DFT results

WC run on β′-AuZn (110), 13.5 Å thick layer finished: electronic DOS in a window of about ±0.2 eV centered on the Fermi energy = 0.305 states/eV per atom